Computed values

Task: estimate the r2SCAN result for Y3Rh8Bi (R3m, #160).
Answer: heat of formation -0.59 eV/atom

Q: What does r2SCAN give for Zr3SnO (Cmcm, #63)?
A: The heat of formation is -1.41 eV/atom.

Task: estimate the r2SCAN result for LaAg4Al2 (I4/mmm).
Answer: heat of formation -0.26 eV/atom

Q: What does r2SCAN give for Ta4Pd2N (Fd-3m)?
A: The heat of formation is -0.62 eV/atom.

Task: estimate the r2SCAN result for Zr2Zn3Ga3 (Pmmm, #47).
Answer: heat of formation -0.51 eV/atom

Q: What does r2SCAN give for MgZrPd2Ga2 (P-3m1, #164)?
A: The heat of formation is -0.66 eV/atom.

Q: What does r²SCAN+rVV10 give for B17H17S2 (P-1, #2)?
A: The heat of formation is -0.11 eV/atom.

Q: What does r2SCAN give for Y3MgNi14 (R3m)?
A: The heat of formation is -0.30 eV/atom.

Q: What does r2SCAN give for Ti2CoNiIr2Ga2 (P-4m2)?
A: The heat of formation is -0.71 eV/atom.

Task: estimate the r²SCAN+rVV10 result for Cs3LaNp2Te6 (C2/m, #12).
Answer: heat of formation -1.55 eV/atom

Task: estimate the r2SCAN result for Mn2Fe3Zn (P4/mmm, #123).
Answer: heat of formation 0.09 eV/atom

Q: What does r2SCAN give for Al2S3 (C2/m, #12)?
A: The heat of formation is -1.22 eV/atom.
Experimentally, Al2S3 (P61) has a formation enthalpy of -724 kJ/mol (single crystal, 298 K).

Task: estimate the r²SCAN+rVV10 result for Ag5Br7 (P-1, #2).
Answer: heat of formation -0.37 eV/atom

Task: estimate the r2SCAN result for CaIrGa4 (Cmcm, #63).
Answer: heat of formation -0.52 eV/atom

Task: estimate the r²SCAN+U+rVV10 result for VF4 (Pbam, #55).
Answer: heat of formation -2.93 eV/atom
Measurements on VF4 (P21/c) find a formation enthalpy of -1343 kJ/mol (298 K).

Q: What does r2SCAN give for K4ZnF6 (R-3c, #167)?
A: The heat of formation is -2.88 eV/atom.

Task: estimate the r2SCAN result for Y4NiZn (F-43m, #216).
Answer: heat of formation -0.25 eV/atom

Task: estimate the r2SCAN result for Zr2Mn5AlB2 (P4/mbm, #127).
Answer: heat of formation -0.35 eV/atom

Task: estimate the r2SCAN result for SrWON2 (Pca21, #29).
Answer: heat of formation -1.60 eV/atom

Task: estimate the r²SCAN+rVV10 result for K2USnTe4 (P2/m, #10).
Answer: heat of formation -0.99 eV/atom

Task: estimate the r²SCAN+U+rVV10 result for ordered Cs0.5Na0.5FeI4 (P-3, #147).
Answer: heat of formation -0.73 eV/atom

Q: What does r²SCAN+U give for ZnMnSnO4 (Imma, #74)?
A: The heat of formation is -1.88 eV/atom.

Q: What does r2SCAN give for Hf6Cr5Si7 (Pnma, #62)?
A: The heat of formation is -0.60 eV/atom.

Q: What does r2SCAN give for ScHfNiCu (F-43m, #216)?
A: The heat of formation is -0.30 eV/atom.

Task: estimate the r²SCAN+rVV10 result for C14H14Cl2N2O4 (P-1, #2).
Answer: heat of formation -0.31 eV/atom

Q: What does r²SCAN+U give for Tl2NiRh3F12 (R-3m, #166)?
A: The heat of formation is -1.88 eV/atom.

Q: What does r2SCAN give for Mg5MnRh6 (Cmmm, #65)?
A: The heat of formation is -0.47 eV/atom.

Task: estimate the r²SCAN+rVV10 result for NaGaCl3 (P21/c).
Answer: heat of formation -1.64 eV/atom

Task: estimate the r²SCAN+rVV10 result for C9H13Cl2N3O (P-1, #2).
Answer: heat of formation -0.27 eV/atom

Task: estimate the r2SCAN result for PdCu4Ag (F-43m, #216).
Answer: heat of formation 0.01 eV/atom

Q: What does r²SCAN+rVV10 give for K3AuSe13 (P2/c, #13)?
A: The heat of formation is -0.46 eV/atom.

Q: What does r²SCAN+rVV10 give for C2H3ClOS (Pnma, #62)?
A: The heat of formation is -0.39 eV/atom.